1. Sc6S2Se2Te5 (C2/m): r²SCAN+D3(BJ) average first-shell bond length around the Sc site 2.785 Å
2. AlSc4SiNO8 (P21/c): GGA-PBEsol average first-shell bond length around the Sc site 2.178 Å